DFT results

Within GGA-PBEsol, PbSn2C3 (P3m1) (remark: without LO-TO splitting) is found to have an ω_max(Γ) of 631 cm⁻¹.
AlPt3 (Pm-3m) was studied in SCAN, where its electronic density of states near the Fermi level (within about 0.4 eV) equals 0.487 states/eV per atom.
ZrWN2 (P-6m2) (at 7.5 GPa) was studied in LDA, where its electronic density of states near the Fermi level (within about 0.2 eV) equals 0.257 states/eV per atom.
Within PET-OMat-S (machine-learned potential), Y2CuGa8 (P4/mmm) is found to have a K0 of 65 GPa.